Crystal  Space group  Method  Result
BiTi2Se6  C2/m  r2SCAN+rVV10  bare Drude plasma energy 2.12 eV; minimum unscreened plasma energy over polarizations 1.16 eV; lowest plasmon energy ħω_pl 7.00 eV; opaque-surface solar absorptance α_sol 60 %; light transmittance τv of a 10 nm layer 42 %; energy width ΔE of the hyperbolic window 0.00 eV
Mn2MoAl  P4/mmm  r²SCAN  bare Drude plasma energy 3.86 eV; minimum unscreened plasma energy over polarizations 3.77 eV; lowest plasmon energy ħω_pl 19.49 eV; opaque-surface solar absorptance α_sol 48 %; light transmittance τv of a 10 nm layer 23 %; energy width ΔE of the hyperbolic window 0.00 eV
TaNb2Mo  I4/mmm  r²SCAN  bare Drude plasma energy 7.52 eV; minimum unscreened plasma energy over polarizations 7.03 eV; lowest plasmon energy ħω_pl 11.04 eV; plasmonic figure of merit −ε′/ε″ at 633 nm 0.15; opaque-surface solar absorptance α_sol 33 %; light transmittance τv of a 10 nm layer 21 %
Y4AlS3  Cmmm  r²SCAN  bare Drude plasma energy 3.56 eV; minimum unscreened plasma energy over polarizations 3.09 eV; lowest plasmon energy ħω_pl 12.58 eV; plasmonic figure of merit −ε′/ε″ at 633 nm 0.11; opaque-surface solar absorptance α_sol 51 %; light transmittance τv of a 10 nm layer 44 %